Simulation summary

CoMn2S4 (space group C2/m) by r²SCAN (remark: not the ground state; doubtful: the cell isn't fully relaxed) -> total magnetic moment per atom 1.29 μ_B/atom
Ti2Ni, (101)-oriented slab, ~14 Å slab cut parallel to {310} of the cubic parent structure, with Nb occupying the outermost Ti sites by HSE06 -> WF 3.50 eV
Mg4SiGeO8 (space group F-43m, cubic) by HSE06 -> CBM effective mass 0.37 m_e
NaAg3HfS4 (space group P-43m, cubic), neutral Hf-site vacancy (VHf), supercell size: 36 atoms by HSE06 -> calculated largest spacing between adjacent energy levels near the Fermi level 1.632 eV, calculated occupied-unoccupied gap 0.000 eV, net μ_spin per cell 4 μ_B, largest atomic spin magnetic moment 0.492 μ_B
Mg4GaSn5 (space group P4/mmm, tetragonal), (101) slab, film thickness 9.9 Å by MS-B86bl -> WF 3.66 eV
ScPtGa (space group Pnma, orthorhombic), (010) slab, film thickness 4.3 Å by GGA-PBEsol -> specific surface energy 1.67 J/m2
Sc8In2AlGa (space group Imm2) by r2SCAN+SOC (remark: doubtful: it includes the strain energy of another functional's geometry) -> excess enthalpy over a mechanical mixture of P-6m2 Sc4InAl and P-6m2 Sc4InGa -2.507 meV per atom
Cd2HgSe2Te (space group Cm, monoclinic), (010) slab, film thickness 6.6 Å by HSE06 -> calculated energy gap 1.95 eV
Y3MnAlPS6 (space group P1, triclinic), closely spaced dopants by r²SCAN (remark: not the ground state) -> net μ_spin per cell 8 μ_B, largest atomic spin magnetic moment 3.864 μ_B, E(pair) − E(isolated defects) 0.670 eV
LiFeAl2O6 (space group C2/m, monoclinic), Co atom occupying a Fe lattice site (CoFe), 1 out of 5 by r2SCAN+rVV10 (remark: not the ground state; doubtful: the cell isn't fully relaxed) -> substitution energy 1.74 eV
NbCoAs (space group Pnma, orthorhombic), neutral Co-site vacancy (VCo), 24-atom cell, μ_i = μ_i(pure element) by SevenNet-0 (machine-learned potential) -> formation energy E_f 0.26 eV
Hf4PdCu (space group Cmmm), Fe substituting for Cu, 1 in 6 by HSE06 -> density of states within about 0.4 eV of the Fermi energy 0.523 states/eV per atom
Ca8Ta8SO27 (space group Pmm2, orthorhombic) by sX-LDA -> calculated largest spacing between adjacent energy levels near the Fermi level 2.684 eV, calculated occupied-unoccupied gap 2.684 eV
Hf3NbAl2 (space group P-3m1), (10-10) surface, 8.3 Å film by r2SCAN+D3(BJ) -> density of states within about 0.2 eV of the Fermi energy 0.849 states/eV per atom
TaW2Mo (space group P4/mmm), Sc substituting for Ta, 1 in 8 by GGA-PBEsol -> substitution energy 1.00 eV
RhPtPd4, (001)-oriented slab, slab thickness of about 13 Å, indexed in the ordered cell, Pd atoms nearest the surface replaced with Cu by HSE12s (remark: doubtful) -> WF 4.61 eV